Q: What does RPBE give for Sc at the symmetric (11$\bar{2}$1)[1$\bar{1}$00] tilt GB in Ru (hcp) (areal solute density 1.19 atoms/nm²) (remark: the same calculation in r2SCAN missed its lab check)?
A: The segregation energy from its most stable site in bulk Ru (negative if bound) (most stable site) is -0.54 eV.